Computed values

AuInS [P21/c], Cr on In's site by r2SCAN with HSE06 band edges (remark: further charges may be stable) → ε(+1/0) − Ev 0.25 eV, Ec − ε(+1/0) 1.13 eV, ε(0/-1) − Ev 0.95 eV, Ec − ε(0/-1) 0.44 eV
2H-WSe2 [P63/mmc], Sn on W's site by DFT-HSE06 → ε(+1/0) − Ev 0.07 eV, Ec − ε(+1/0) 1.45 eV, ε(0/-1) − Ev 0.60 eV, Ec − ε(0/-1) 0.93 eV, ε(-1/-2) − Ev 1.16 eV, Ec − ε(-1/-2) 0.36 eV
chalcopyrite MgSnP2, interstitial H atom by DFT-HSE06 → ε(+1/-1) − Ev 1.56 eV, Ec − ε(+1/-1) 0.54 eV
lead bromoiodide [Pnma], Pb interstitial by DFT-HSE06 (remark: further charges may be stable) → ε(+4/+2) − Ev 0.11 eV, Ec − ε(+4/+2) 3.14 eV, ε(+2/0) − Ev 2.24 eV, Ec − ε(+2/0) 1.02 eV
AgZn2AlSe4 [I-42m], F incorporated on the Se sublattice by r2SCAN with HSE06 band edges → ε(+1/-1) − Ev 1.86 eV, Ec − ε(+1/-1) 0.35 eV
tetragonal scheelite BiVO4 [I41/a], Si on V's site by r2SCAN with HSE06 band edges (remark: further charges may be stable) → ε(+1/-1) − Ev 0.38 eV, Ec − ε(+1/-1) 2.91 eV
La3AgO6 [P2/m], Mg incorporated on the La sublattice, Wyck. 2n, x/a = 0.39, y/b = 0.5, z/c = 0.23 by r2SCAN with HSE06 band edges → ε(+2/+1) − Ev 0.92 eV, Ec − ε(+2/+1) 1.55 eV, ε(+1/-1) − Ev 1.08 eV, Ec − ε(+1/-1) 1.39 eV
Cd2ZnO3 [Imm2], Dy incorporated on the Cd sublattice by DFT-HSE06 (remark: further charges may be stable; 4f levels left out) → ε(+1/0) − Ev 1.25 eV, Ec − ε(+1/0) 0.01 eV
HgCd3Te4 [P-43m], Te monovacancy by DFT-HSE06 (remark: further charges may be stable) → ε(+2/0) − Ev 0.78 eV, Ec − ε(+2/0) 0.34 eV
stannite copper cadmium tin selenide [I-42m], N incorporated on the Se sublattice by r2SCAN with HSE06 band edges → ε(0/-1) − Ev 0.04 eV, Ec − ε(0/-1) 0.57 eV
maricite-type AgMgVO4, Mg-on-vanadium antisite defect by r2SCAN with HSE06 band edges (remark: further charges may be stable) → ε(0/-1) − Ev 1.41 eV, Ec − ε(0/-1) 2.41 eV, ε(-1/-2) − Ev 2.00 eV, Ec − ε(-1/-2) 1.82 eV, ε(-2/-3) − Ev 2.53 eV, Ec − ε(-2/-3) 1.28 eV
Ag2BeGeSe4 [I-4], Ge-on-Be antisite defect by r2SCAN with HSE06 band edges (remark: further charges may be stable) → ε(+2/0) − Ev 0.75 eV, Ec − ε(+2/0) 0.95 eV